Computed values

Task: estimate the DFT (PBEsol) result for ZnMnAsO in P4/nmm (magnetic configuration: parallel).
Answer: maximum local spin moment 3.825 μ_B, density of states within about 0.4 eV of the Fermi energy 0.426 states/eV per atom and spin polarization around the Fermi energy 42.66 %

Q: What does PET-OMat-S (machine-learned potential) give for PbCuTiH6 in F-43m?
A: The polycrystalline shear modulus in the Voigt-Reuss-Hill approximation is 22.43 GPa, the Young's modulus (Voigt–Reuss–Hill average) is 59.94 GPa, the C11 is 82.90 GPa, the C12 is 50.04 GPa, the C44 is 27.63 GPa and the Hill-averaged Poisson ratio is 0.336.